Simulation summary

- Sc<sub>5</sub>CNCl<sub>7</sub> (P-1), far configuration: MS-B86bl (remark: doubtful: it includes the strain energy of another functional's geometry) E(pair) − E(isolated defects) -0.798 eV